Simulation summary

With r2SCAN molecular dynamics, we obtain for the recoil ejection of MgF4 from the surface of F-modified MgO(100) (O → 2 F, 11.4 per nm²), initially bare (MgF<sub>4</sub> with its shared ligands kicked outward normal to the surface, its Mg bonded to 1 surface F atoms and its F atoms making 7 bonds to surface Mg, Mg 0.45 Å under the uppermost atom, 1.41 nm², 0 K, one run at 23.88 eV recoil) (remark: the fragment may still share charge with the slab where its flight was stopped) a largest force drawing MgF<sub>4</sub> back toward the surface of 6.98 eV/Å, a vertical displacement of MgF<sub>4</sub> at maximum force of 0.780 angstrom, a polar ejection angle θ of MgF<sub>4</sub> at the moment of escape of 2 °, an E<sub>∥</sub> of MgF<sub>4</sub> as it clears the surface of 0.01 eV, an internal (rotational + vibrational) kinetic energy of the ejected MgF<sub>4</sub> as it comes clear of 1.73 eV and a kinetic energy of the substrate when the MgF<sub>4</sub> group clears the surface of 1.31 eV.